Calculated properties

When ordered GaP0.4As0.4Sb0.2 in I-4m2, tetragonal is calculated with GFN1-xTB (tight binding), the atomic volume is 24.3 Å³ per atom.
When PtPdSi2 in Pmc21 is calculated with PBE, the formation energy is -0.58 eV atom⁻¹.
When Hf0.5Ti0.5O2 (Pbcn) is measured, the density is 7.21 g/cm³. When ordered Hf0.5Ti0.5O2 in Pmn21, orthorhombic is calculated with PBEsol, the a is 3.882 Å, the b-axis length is 6.209 Å, the length of lattice vector c is 9.223 Å, the D_calc is 4.338 g/cc and the average nearest-neighbor distance is 1.883 Å.
When CrAl2F9 in P-3m1 is calculated with r²SCAN, the magnetic moment per atom is 0.25 μ_B/atom.